[r2SCAN+SOC] Ti2GaGe3 (Amm2), neutral Ti vacancy (site 1 of 2), 54-atom cell: electronic DOS in a window of about ±0.4 eV centered on the Fermi energy = 0.371 states/eV per atom